[PBEsol] V₇Sn (I4/mmm), face: (0 0 1): share of the equilibrium shape on {001} = 17.7 %